Calculated properties

Calculations on a surface Cu atom (bonded to O; 2.9 Å below the adsorbate-free surface's top heavy atom; one of 3 alike) beside reacted AlMe2(OiPr) (split into C4H10AlO (on Cu and O) and CH3 (on O)) on bare, unpassivated (111) Cu2O (adsorbed at a surface density of 0.81 × 10¹⁴ per cm²) with PBEsol ΔSCF on r2SCAN+rVV10 geometries (remark: its lab check passed, but had no case like this; another termination may be more stable; the surface is metastable, as it has a lower form; includes a rearrangement of the slab; its calibration, in a metal, may not carry over; other products may be lower; less sure for a transition metal in a compound) yield a Cu 2p3/2 binding energy (referenced to the vacuum level of the adsorbate-free surface, calibrated to one measured line) of 937.56 eV.
Calculations on a surface Cu atom (bonded to 8 Cu, and to 2 C of the adsorbate; 0.1 Å above the adsorbate-free surface's top heavy atom; one of 2 alike) beside reacted MgCp2 (split into C5H5Mg (on Cu) and C5H5 (on Cu)) on bare (100)-oriented copper surface (adsorbed at a surface density of 0.99 × 10¹⁴ per cm²) with r2SCAN ΔSCF on r2SCAN+rVV10 geometries (remark: its lab check passed, but had no case like this; other products may be lower) yield a BE(Cu 2p3/2) relative to the Fermi edge with single-line experimental calibration of 932.66 eV, a Cu 2p3/2 core-level shift with respect to the substrate line of -0.15 eV, a ΔBE_initial(Cu 2p3/2) vs. substrate peak of -0.32 eV and a relaxation contribution to the Cu 2p3/2 chemical shift with respect to the substrate peak of 0.17 eV.